Simulation summary

Q: What does r2SCAN give for Nd2PbC [P6_3/mmc]?
A: The formation energy is -0.46 eV/atom.